Calculated properties

[r²SCAN ΔSCF on r²SCAN+rVV10 geometries] bare TiN(100), surface Ti atom (bonded to 5 N, and to N of the adsorbate; 0.2 Å above the adsorbate-free surface's top heavy atom) beside the adsorbed product of the step NH3 → NH2* + H* (NH3 dissociates at a bond to H), coverage 0.86 per nm² (remark: its lab check passed, but had no case like this; the program warned about the relaxation's electronic state; its calibration, in a metal, may not carry over; the product may have lower forms): Ti 2p3/2 core-level binding energy relative to E_F (calibrated against one experimental peak) = 455.41 eV